Compound  Space group  Case  Theory  Remark  Result
MoBa<sub>3</sub>O<sub>6</sub>  C2/m  (010) surface plane, thickness t = 6.0 Å  HSE06  -  electron affinity 1.50 eV
VTiZr<sub>2</sub>S<sub>8</sub>  P-3m1  sulfur-site selenium (Se<sub>S</sub>) (site 1 of 4), substitution level 1/24  BEEF-vdW  doubtful: the cells may differ in a second way, such as a distortion that only some of them made, so their differences needn't come from the stated change  total magnetic moment per cell 3.006 Bohr magnetons; highest spin magnetic moment among all atomic sites 1.140 Bohr magnetons
Heusler InNi<sub>2</sub>Zr  Fm-3m  (110) surface plane, thickness t = 6.6 Å  MS-PBEl  -  average DOS within approximately ±0.2 eV of the Fermi level 0.576 states/eV per atom
IrBa<sub>3</sub>O<sub>7</sub>  P4/mbm  -  PBEsol  -  average DOS within approximately ±0.4 eV of the Fermi level 0.676 states/eV per atom; spin polarization near the Fermi level 19.81 %; polycrystalline shear modulus in the Voigt-Reuss-Hill approximation 31.29 GPa; Hill-averaged Young's modulus 83.54 GPa; elastic stiffness c11 93.66 GPa; elastic stiffness c12 77.30 GPa
IrSr<sub>6</sub>Ba<sub>8</sub>  R-3  barium-site potassium (K<sub>Ba</sub>) (12-fold site), substitution level 1/16  r2SCAN  -  substitution energy 0.23 eV
HfZrSnS2Se4  Cm  -  rev-vdW-DF2  -  mixing energy relative to Hf<sub>2</sub>SnS<sub>2</sub>Se<sub>4</sub> and Zr<sub>2</sub>SnS<sub>2</sub>Se<sub>4</sub> in the P3m1 structure 0.283 meV/atom
KMoPO5Cl  P4/nmm  (100) surface, 6.4 Å film  r²SCAN+rVV10  -  electron affinity 3.53 eV
Al<sub>8</sub>CuWTi<sub>2</sub>  Amm2  aluminum-site germanium (Ge<sub>Al</sub>) (next to 6 Al, 2 Cu, 2 Ti and 2 W), substitution level 1/24  HSE06  -  average DOS within approximately ±0.4 eV of the Fermi level 0.331 states/eV per atom
La<sub>3</sub>As<sub>2</sub>S  P-3m1  -  optPBE-vdW  doubtful: it includes the strain energy of another functional's geometry  heat of formation -1.88 eV/atom
Ag<sub>2</sub>Co<sub>3</sub>  P3m1  -  SOGGA  doubtful: it includes the strain energy of another functional's geometry  heat of formation 0.29 eV/atom
Mg3CrN4  Pmn21  C substituting for N (site 2 of 3), 1 in 16  r²SCAN+rVV10  doubtful  calculated widest band gap in the vicinity of the Fermi level 0.961 eV
Zr<sub>3</sub>Pb<sub>2</sub>BaO<sub>9</sub>  C2  -  HSE06  -  mixing energy relative to PbZrO<sub>3</sub> and BaZrO<sub>3</sub> in the Amm2 structure 2.068 meV/atom